First-principles data

With CHGNet 0.3.0 (machine-learned potential), we obtain for CsKH2I4 in I422 (at 2 GPa) a lowest optical phonon at the zone centre (negative if imaginary) of -1017 cm⁻¹.